{"formula": "Sc₂MoMn₃", "sg": "C2/m, monoclinic", "xc": "r2SCAN", "elastic constant (C44) [GPa]": 53.0, "elastic constant (C55) [GPa]": 44.6, "elastic constant (C66) [GPa]": 44.2, "elastic constant (C15) [GPa]": -5.6, "elastic constant (C25) [GPa]": -0.1, "elastic constant (C35) [GPa]": 8.1}
{"formula": "calcium hexafluorotitanate (CaTiF₆)", "sg": "Fm3̄m, cubic", "xc": "r2SCAN", "elastic constant (C11) [GPa]": 168, "elastic constant (C12) [GPa]": 11.7, "elastic constant (C44) [GPa]": 9.5}
{"formula": "Zr₃PdS", "sg": "Cmcm, orthorhombic", "xc": "r2SCAN", "elastic constant (C44) [GPa]": 47.4, "elastic constant (C55) [GPa]": 53.4, "elastic constant (C66) [GPa]": 61.5}
{"formula": "Y₃RuZn", "sg": "Fmmm, orthorhombic", "xc": "r2SCAN", "elastic constant (C11) [GPa]": 145, "elastic constant (C12) [GPa]": 33.5, "elastic constant (C13) [GPa]": 40.4, "elastic constant (C22) [GPa]": 89.6, "elastic constant (C23) [GPa]": 41.3, "elastic constant (C33) [GPa]": 106}
{"formula": "Zr₃NiSi₃", "sg": "C2/m, monoclinic", "xc": "r2SCAN", "elastic constant (C46) [GPa]": 7.9}
{"formula": "cesium tetradecahydrononaborate (CsB₉H₁₄)", "sg": "P1̄, triclinic", "xc": "r2SCAN", "elastic constant (C11) [GPa]": 12.7, "elastic constant (C12) [GPa]": 6.1, "elastic constant (C13) [GPa]": 3.5, "elastic constant (C22) [GPa]": 16.4, "elastic constant (C23) [GPa]": 10.1, "elastic constant (C33) [GPa]": 16.9}
{"formula": "Zr₂Mo₂C₃", "sg": "C2/m, monoclinic", "xc": "r2SCAN", "elastic constant (C46) [GPa]": -15.9}
{"formula": "La2Si3", "sg": "Cmcm", "xc": "r2SCAN", "elastic constant (C11) [GPa]": 114, "elastic constant (C12) [GPa]": 43.2, "elastic constant (C13) [GPa]": 63.1, "elastic constant (C22) [GPa]": 164, "elastic constant (C23) [GPa]": 46.9, "elastic constant (C33) [GPa]": 133}